First-principles data

Q: What does DFT-r2SCAN give for a neutral In vacancy (site 1 of 2) in Ag12CuIn3 (P4/mmm) (32-atom cell)?
A: The avg. 1NN radial relaxation around the defect (+ outward, − inward) is -0.054 Å and the largest displacement of a host atom is 0.087 Å.

Task: estimate the r²SCAN50 result for a neutral Cu interstitial in RbAuS2O8 (P-1) (36-atom cell) (remark: doubtful).
Answer: computed maximum gap around the Fermi energy 5.213 eV

Task: estimate the SCAN result for CaNbGe (I4/mmm).
Answer: DOS near E<sub>F</sub> (about ±0.4 eV) 0.570 states/eV per atom

Q: What does r²SCAN+SOC give for Pt<sub>4</sub>Cu<sub>3</sub> (R3)?
A: The DOS near E<sub>F</sub> (about ±0.4 eV) is 0.733 states/eV per atom.

Task: estimate the PBEsol+D3(BJ) result for the (10-10) surface of KBiTe2 (R-3m) (3.9 Å film) (remark: doubtful: it includes the strain energy of another functional's geometry).
Answer: surface energy γ 0.58 J/m^2

Task: estimate the optB88-vdW result for gallium replacing carbon in eitelite Na<sub>2</sub>MgC<sub>2</sub>O<sub>6</sub> (1/8 substitution).
Answer: total spin moment m<sub>s</sub> of the cell 1 Bohr magnetons and largest on-site spin moment 0.153 Bohr magnetons

Q: What does DFT-HSE06 give for the (010) face of Y<sub>6</sub>Rh<sub>5</sub>Cu (Cmmm) (21.5 Å thick film)?
A: The E<sub>vac</sub> − E<sub>F</sub> is 3.42 eV.

Q: What does DFT-PBEsol give for a neutral missing bromine atom in Ba<sub>4</sub>SbSe<sub>2</sub>Br (I4/mmm) (32 atoms/cell)?
A: The computed maximum gap around the Fermi energy is 0.250 eV and the computed gap between the highest occupied and lowest unoccupied levels is 0.250 eV.

Task: estimate the vdW-DF2 result for Ge substituting for Al (site 2 of 3) in InGaAl3N5 (Cm) (1 in 9).
Answer: computed maximum gap around the Fermi energy 1.688 eV and computed gap between the highest occupied and lowest unoccupied levels 0.000 eV

Q: What does r²SCAN+rVV10 give for a neutral indium-on-tin antisite defect in Sr<sub>2</sub>PdIn<sub>2</sub>Sn<sub>4</sub> (I4/mmm) (36-atom host supercell, chemical potentials taken from the elemental phases)?
A: The defect formation enthalpy ΔH<sub>f</sub> is -0.17 eV.

Task: estimate the DFT-PBEsol result for K2Ag2GeS4 (Fddd).
Answer: computed VBM–CBM gap 1.57 eV

Task: estimate the DFT-PBEsol result for FeIr<sub>2</sub>Ni (I-4m2).
Answer: v<sub>L</sub> (polycrystal) 5.268 km s⁻¹, shear sound speed (polycrystalline) 2.898 km s⁻¹ and Debye temperature from elastic wave velocities 415.2 K

Q: What does PET-OMat-S (machine-learned potential) give for Co<sub>2</sub>Ni<sub>3</sub>Si<sub>10</sub> (I4/mmm)?
A: The formation energy is -0.42 eV/atom.

Task: estimate the DFT-r2SCAN result for the (010) face of ordered In<sub>0.4</sub>Ga<sub>0.6</sub>P<sub>0.8</sub>As<sub>0.2</sub> (Cm) (8.0 Å thick film).
Answer: surface energy γ 0.72 J/m^2

Q: What does DFT (LDA) give for the (111) face of vacancy-ordered double perovskite rubidium hexachlorozirconate (17.5 Å thick film)?
A: The ionisation energy is 7.10 eV.

Q: What does DFT-PBEsol give for Ba2Se3 (Cmc21)?
A: The formation energy is -1.61 eV/atom.